Task: estimate the r2SCAN+rVV10 result for ZB GaN containing 12.5% zinc and 12.5% tin (cation basis) (σ = 0, single SQS configuration, Ga36Zn6Sn6N48).
Answer: Bader charge of Ga (average) 1.65 e, Bader charge of Sn (average) 2.01 e, Bader charge of Zn (average) 1.10 e and Bader charge of N (average) -1.63 e

Q: What does r2SCAN+rVV10 give for GaN in the flat-layer P6_3/mmc-type hexagonal structure (planarity imposed), with Mg on 6.25% and Mo on 2.08% of cation sites (σ = 0, single SQS configuration, Ga44Mg3MoN48)?
A: The Bader charge of Ga (average) is 1.70 e, the Bader charge of Mg (average) is 1.71 e, the Bader charge of Mo (average) is 2.28 e and the Bader charge of N (average) is -1.71 e.

Q: What does r2SCAN+rVV10 give for GaN in the flat-layer P6_3/mmc-type hexagonal structure (planarity imposed), with Mg on 4.17% and Sn on 4.17% of cation sites (σ = 0, single SQS configuration, Ga44Mg2Sn2N48)?
A: The Bader charge of Ga (average) is 1.70 e, the Bader charge of Mg (average) is 1.71 e, the Bader charge of Sn (average) is 2.16 e and the Bader charge of N (average) is -1.72 e.